1. Ca2Pd2Al2SiGe (space group Pm), 1 + 1 superlattice: PBEsol density of states within about 0.4 eV of the Fermi energy 0.441 states/eV per atom
2. IrCo₄ (space group No. 12): mBEEF density of states within about 0.4 eV of the Fermi energy 0.782 states/eV per atom, spin polarization ratio near the Fermi energy -36.28 %, maximum site-projected spin moment 1.887 μB
3. Pt₃Rh₃Mg₄In₂ (space group No. 123), superlattice period 1 + 1: HSE06 (remark: doubtful) density of states within about 0.4 eV of the Fermi energy 0.194 states/eV per atom
4. Hf2Pd2Ni2ZnGa (space group P-4m2), 1 + 1 superlattice: r2SCAN density of states within about 0.4 eV of the Fermi energy 0.569 states/eV per atom